According to LDA, Fe4IrGa5 (No. 123) has a mean density of states in a window of roughly ±0.2 eV centred on EF of 0.889 states/eV per atom, a spin polarization around the Fermi energy of -58.93 % and a maximum spin magnetic moment on a single atom of 0.694 μ_B. At the HSEsol level, χ-WCo3 (under biaxial strain of +2.4% in the (0001) plane, other dimensions fixed) shows a calculated band gap of 0.00 eV.